Computed values

CaAs2O6 (P63/mcm) was studied in r²SCAN's harmonic phonons, and in part a learned potential's expansion of a structure that it relaxed and DFT didn't, where its band gap shift due to zero-point motion, with phonons from r2SCAN equals -728 meV, its band gap renormalization at 300 K relative to the static lattice (r2SCAN phonons) equals -868 meV and its band gap temperature coefficient near 300 K (r2SCAN phonons) equals -0.946 meV/K.
Within r²SCAN's harmonic phonons, and in part a learned potential's expansion of a structure that it relaxed and DFT didn't, O4PtZn2 (No. 74) is found to have a band gap shift due to zero-point motion, with phonons from r2SCAN of -222 meV, a band gap renormalization at 300 K relative to the static lattice (r2SCAN phonons) of -269 meV and a band gap temperature coefficient near 300 K (r2SCAN phonons) of -0.327 meV/K.
Within r²SCAN's harmonic phonons, and in part a learned potential's expansion of a structure that it relaxed and DFT didn't, pirquitasite (silver zinc tin sulfide) (No. 82) is found to have a band gap shift due to zero-point motion, with phonons from r2SCAN of -73 meV, a band gap renormalization at 300 K relative to the static lattice (r2SCAN phonons) of -77 meV and a band gap temperature coefficient near 300 K (r2SCAN phonons) of -0.115 meV/K.